Within DFT (PBEsol), Ge on In's site in zinc-blende InAs (F-43m) (charge +1) is found to have a Ge–As interatomic distance (4 closest As neighbours) of 2.50 Å.